formula  system  theory  remark  thermodynamic threshold (T = 0 K) [eV]
gas-phase ion-pair formation e⁻ + Rh(MeCp)(cod) → Rh(MeCp)⁻ + cod⁺ + e⁻  cod: 1,5-cyclooctadiene  r²SCAN-D4//ωB97X-D3(BJ)  not checked against measurements; the double hybrid and the other functionals disagree  11.44
gas-phase dissociative ionization e⁻ + Ir(MeCp)(CO)2 → Ir(CO)2⁺ + MeCp + 2 e⁻  -  PBE0-D3(BJ)//ωB97X-D3(BJ)  not checked against measurements; a ground state's spin is unsure  12.55
gas-phase ion-pair process e⁻ + Sb(SH)3 → Sb(SH)2⁺ + SH⁻ + e⁻  -  ωB97M-V//ωB97X-D3(BJ)  not checked against measurements  7.58
ionizing collision of an electron with a free CCl3Br molecule producing CCl2Br + Cl⁺ + 2e  -  CCSD(T)//ωB97X-D3(BJ)  -  15.80
the gas-phase dissociative ionization e⁻ + InMe(acac) → In(acac) + CH3⁺ + 2 e⁻  acac: acetylacetonato  PBE0-D3(BJ)//ωB97X-D3(BJ)  not checked against measurements  10.73
the gas-phase dissociative electron attachment e⁻ + SnHCl2 → SnHCl + Cl⁻  -  r²SCAN-D4//ωB97X-D3(BJ)  not checked against measurements  -0.93
the gas-phase dissociative electron attachment e⁻ + SiF2BrI → SiF2I + Br⁻  -  B2GP-PLYP-D3(BJ)//ωB97X-D3(BJ)  not checked against measurements  0.72
gas-phase dissociative ionization e⁻ + Y(OMe)2 → Y(OMe) + OCH3⁺ (rearranged) + 2 e⁻  -  B2GP-PLYP-D3(BJ)//ωB97X-D3(BJ)  not checked against measurements  11.61
reaction CrO2Br2(g) + e⁻ → CrOBr2⁺(g) + O⁻(g) + e⁻  -  PBE0-D3(BJ)//ωB97X-D3(BJ)  not checked against measurements; the double hybrid and the other functionals disagree  12.36
the gas-phase dissociative ionization e⁻ + YCl2(OEt) → YCl2 + OEt⁺ (rearranged) + 2 e⁻  -  r²SCAN-D4//ωB97X-D3(BJ)  not checked against measurements  11.28
process e⁻ + CHF2CH2 → CHF2⁻ + CH2 (DEA, gas phase)  parent molecule: 2,2-difluoroethyl radical  CCSD(T)//ωB97X-D3(BJ)  not checked against measurements  3.66
gas-phase dissociative electron attachment e⁻ + AlH2Et → AlHEt + H⁻  -  CCSD(T)//ωB97X-D3(BJ)  not checked against measurements  2.88
reaction AlH(PH3)(g) + e⁻ → Al(PH3)⁺(g) + H⁻(g) + e⁻  -  CCSD(T)//ωB97X-D3(BJ)  not checked against measurements  7.69
gas-phase dissociative electron attachment e⁻ + Rh(hfac)(C2H4)2 → Rh(C2H4)2⁻ + hfac  hfac: hexafluoroacetylacetonato  B2GP-PLYP-D3(BJ)//ωB97X-D3(BJ)  not checked against measurements  3.08
gas-phase dissociative electron attachment e⁻ + SiMe(NHMe) → Si(NHMe) + CH3⁻  -  r²SCAN-D4//ωB97X-D3(BJ)  not checked against measurements  2.99
gas-phase dissociative ionization e⁻ + RuCpMe(CO) → RuCpMe + CO⁺ + 2 e⁻  -  PBE0-D3(BJ)//ωB97X-D3(BJ)  not checked against measurements  16.05